Computed values

- intermetallic MgTi3Co4 in #166, substitutional nickel impurity at the cobalt site (next to 6 Co, 1 Mg and 7 Ti), on 1 of 16 sublattice sites: PBEsol DOS near EF (about ±0.4 eV) 0.801 states/eV per atom, spin polarisation near the Fermi level 15.32 %, total spin magnetic moment of the cell 6.07 μ_B, largest local magnetic moment (spin contribution) 0.646 μ_B
- intermetallic Co2ZnSn4 in #166: LDA DOS near EF (about ±0.4 eV) 0.578 states/eV per atom
- Nb3AsSe3 in P63/m: GFN1-xTB (tight binding) DOS near EF (about ±0.4 eV) 1.286 states/eV per atom
- intermetallic Co6Al5Ga3 in #6: r²SCAN DOS near EF (about ±0.4 eV) 0.667 states/eV per atom
- intermetallic MgPt2In in #123, substitutional iron impurity at the platinum site, on 1 of 16 sublattice sites: PBEsol DOS near EF (about ±0.4 eV) 0.337 states/eV per atom, spin polarisation near the Fermi level -13.46 %, total spin magnetic moment of the cell 1.723 μ_B, largest local magnetic moment (spin contribution) 2.200 μ_B
- intermetallic AuCu4Ag2In2 in #12: HSE06 DOS near EF (about ±0.4 eV) 0.228 states/eV per atom
- intermetallic Pt3Au in #47, neutral antisite gold on the platinum sublattice (next to 2 Au and 10 Pt), calculated in a cell of 32 atoms: HSEsol DOS near EF (about ±0.4 eV) 0.835 states/eV per atom
- Ba4PdAg3 in Pmm2: TM DOS near EF (about ±0.4 eV) 0.718 states/eV per atom
- hafnium niobium molybdenum nitride Hf4NbMoN6 in #38: r2SCAN+SOC DOS near EF (about ±0.4 eV) 0.303 states/eV per atom
- intermetallic Fe3Co3PdNi9 in #6, neutral cobalt vacancy (next to 1 Co, 2 Fe, 7 Ni and 2 Pd), calculated in a cell of 32 atoms: PBEsol DOS near EF (about ±0.4 eV) 1.047 states/eV per atom, spin polarisation near the Fermi level -52.87 %, total spin magnetic moment of the cell 36.28 μ_B, largest local magnetic moment (spin contribution) 2.794 μ_B
- intermetallic PdCuSn in #129: PBEsol (remark: doubtful) DOS near EF (about ±0.4 eV) 0.452 states/eV per atom
- B2 nickel monoaluminide in #221, substitutional tin impurity at the nickel site, on 1 of 16 sublattice sites: r²SCAN DOS near EF (about ±0.4 eV) 0.358 states/eV per atom
- Ca2Ir3PtSi4 in C222: LDA DOS near EF (about ±0.4 eV) 0.477 states/eV per atom
- calcium lanthanum yttrium telluride Ca3LaY3Te8 in #166, neutral antisite tellurium on the calcium sublattice, calculated in a cell of 30 atoms: HSE12 (remark: doubtful: the cell, or its vacuum, may be too small for this result) DOS near EF (about ±0.4 eV) 0.200 states/eV per atom
- intermetallic HfSc2Pt2Ag3 in #38: rev-vdW-DF2 DOS near EF (about ±0.4 eV) 0.586 states/eV per atom
- ZrCuSiP in P4/nmm: r2SCAN+rVV10 (remark: doubtful) DOS near EF (about ±0.4 eV) 0.153 states/eV per atom